Simulation summary

LAK with a full core hole on r2SCAN geometries predicts that an O atom (neighbours Ga at 1.83 Å (which has 4 O), Zn at 1.90 Å (4 O), In at 2.17 Å (5 O)) in glassy InGaZnO4 (quenched structure 4, no defects, broadening of 1 eV, energy axis shifted so the ZnO peak matches experiment) (remark: not checked against measurements; a learned potential made the glass) has a peak cross-section of the O K-edge absorption (1st of 2 peaks) of 0.98 Mb and a peak cross-section of the O K-edge absorption (2nd of 2 peaks) of 0.33 Mb.

transition-state theory on optB88-vdW//r2SCAN+rVV10 gives MoO2Cl2 adsorbed on a full inhibitor layer of pyridine (bound by pyridine → C5H4N* + ½ H2; 4.7 per nm²), less one molecule per cell, on clean (111) surface of copper (1.48 nm² supercell, gas pressure 10 Pa) (remark: not checked against measurements; the inhibitors move aside, over an unknown barrier; with estimated vibrations) a log10 of the equilibrium fractional coverage by the intact molecule, ignoring reactions (400 °C) of -4.2.